compound	symmetry	theory	result
KPO2F2 (potassium difluorophosphate)	Pnma, No. 62	r2SCAN meta-GGA	elastic constant (C44) 4.8 GPa; elastic constant (C55) 9.2 GPa; elastic constant (C66) 14.4 GPa
Ni6ZnAl5	Cmmm	r2SCAN meta-GGA	elastic constant (C11) 319 GPa; elastic constant (C12) 53.9 GPa; elastic constant (C13) 153 GPa; elastic constant (C22) 318 GPa; elastic constant (C23) 153 GPa; elastic constant (C33) 220 GPa
GaLaSe2	C2, No. 5	r2SCAN+rVV10	elastic constant (C46) -4.2 GPa
SrCaSnP2O8	P21/m, No. 11	r2SCAN meta-GGA	elastic constant (C11) 130 GPa; elastic constant (C12) 31.9 GPa; elastic constant (C13) 17.1 GPa; elastic constant (C22) 118 GPa; elastic constant (C23) 13.9 GPa; elastic constant (C33) 51.0 GPa
La6SiN4	Cmcm, No. 63	r2SCAN meta-GGA	elastic constant (C44) 43.6 GPa; elastic constant (C55) 47.0 GPa; elastic constant (C66) 48.8 GPa
YSrB12	P4/mmm, No. 123	r2SCAN meta-GGA	elastic constant (C11) 468 GPa; elastic constant (C12) 18.5 GPa; elastic constant (C13) 16.9 GPa; elastic constant (C33) 466 GPa; elastic constant (C44) 62.1 GPa; elastic constant (C66) 64.2 GPa
Pr3Mn4Sn4	Immm	r2SCAN meta-GGA	elastic constant (C44) 35.5 GPa; elastic constant (C55) 47.9 GPa; elastic constant (C66) 62.2 GPa
β-calcium tetraborate	-	r2SCAN meta-GGA	elastic constant (C44) 119 GPa; elastic constant (C55) 115 GPa; elastic constant (C66) 104 GPa
Ca6Ag3Si5	Cm	r2SCAN meta-GGA	elastic constant (C44) 38.0 GPa; elastic constant (C55) 38.2 GPa; elastic constant (C66) 28.3 GPa; elastic constant (C15) 0.1 GPa; elastic constant (C25) 6.8 GPa; elastic constant (C35) -1.7 GPa
ZnAgLa	C2/m, No. 12	r2SCAN meta-GGA	elastic constant (C44) 16.0 GPa; elastic constant (C55) 11.8 GPa; elastic constant (C66) 17.1 GPa; elastic constant (C15) 2.2 GPa; elastic constant (C25) 4.4 GPa; elastic constant (C35) 5.0 GPa
ordered Ge0.5Si0.5	C2/m, No. 12	r2SCAN meta-GGA	elastic constant (C44) 42.1 GPa; elastic constant (C55) 60.7 GPa; elastic constant (C66) 59.7 GPa; elastic constant (C15) 0.4 GPa; elastic constant (C25) 0.1 GPa; elastic constant (C35) -0.9 GPa
Ga2In9Sr3	Immm, No. 71	r2SCAN meta-GGA	elastic constant (C11) 63.5 GPa; elastic constant (C12) 38.1 GPa; elastic constant (C13) 30.8 GPa; elastic constant (C22) 62.4 GPa; elastic constant (C23) 26.3 GPa; elastic constant (C33) 60.5 GPa
Ca5P4	Cmce, No. 64	r2SCAN meta-GGA	elastic constant (C11) 114 GPa; elastic constant (C12) 23.9 GPa; elastic constant (C13) 25.3 GPa; elastic constant (C22) 116 GPa; elastic constant (C23) 29.3 GPa; elastic constant (C33) 112 GPa
EuI2 (europium diiodide)	Pnma, No. 62	r2SCAN+rVV10	elastic constant (C44) 7.3 GPa; elastic constant (C55) 10.4 GPa; elastic constant (C66) 13.9 GPa
tetragonal silver mercury iodide	-	r2SCAN+rVV10	elastic constant (C16) 0.3 GPa
Rb6OBr4	R-3c	r2SCAN+rVV10	elastic constant (C11) 23.5 GPa; elastic constant (C12) 9.0 GPa; elastic constant (C13) 9.7 GPa; elastic constant (C33) 34.0 GPa; elastic constant (C44) 10.6 GPa; elastic constant (C14) -0.9 GPa
RuK4O4	I4/m, No. 87	r2SCAN meta-GGA	elastic constant (C16) -8.5 GPa
Li2PdSb	F-43m	r2SCAN meta-GGA	elastic constant (C11) 89.4 GPa; elastic constant (C12) 65.1 GPa; elastic constant (C44) 58.7 GPa
Sn4AgPd3Ca2	P-4m2, No. 115	r2SCAN meta-GGA	elastic constant (C11) 106 GPa; elastic constant (C12) 50.6 GPa; elastic constant (C13) 76.6 GPa; elastic constant (C33) 114 GPa; elastic constant (C66) 17.8 GPa
FeCuAg2F7	C2/c, No. 15	r2SCAN+U	elastic constant (C44) 16.2 GPa; elastic constant (C55) 23.1 GPa; elastic constant (C66) 26.1 GPa; elastic constant (C15) -12.4 GPa; elastic constant (C25) 0.3 GPa; elastic constant (C35) -13.1 GPa
Th(SO4)(TeO3)	P21/c	r2SCAN+rVV10	elastic constant (C44) 36.7 GPa; elastic constant (C55) 26.9 GPa; elastic constant (C66) 32.8 GPa; elastic constant (C15) -8.2 GPa; elastic constant (C25) 0.8 GPa; elastic constant (C35) 0.4 GPa
InMnBa2Se5	Cmc21, No. 36	r2SCAN+rVV10	elastic constant (C11) 68.7 GPa; elastic constant (C12) 35.3 GPa; elastic constant (C13) 30.8 GPa; elastic constant (C22) 44.2 GPa; elastic constant (C23) 35.8 GPa; elastic constant (C33) 51.9 GPa
Zn9Co3Sc	C2/m, No. 12	r2SCAN meta-GGA	elastic constant (C46) -3.1 GPa
Cu13Si2	P-1, No. 2	r2SCAN meta-GGA	elastic constant (C24) -3.6 GPa; elastic constant (C25) -3.4 GPa; elastic constant (C26) -2.2 GPa; elastic constant (C34) -0.5 GPa; elastic constant (C35) -4.1 GPa; elastic constant (C36) 27.5 GPa